crystal & space group & method & shear elastic modulus [GPa] & Young's modulus (Y) [GPa] \\
\hline
Li$_{6}$Ti$_{2}$O$_{7}$ & C2/c, no. 15 & r2SCAN meta-GGA & 84 & 205 \\
thallium gallium telluride & I4/mcm, no. 140 & r2SCAN meta-GGA & 14 & 36 \\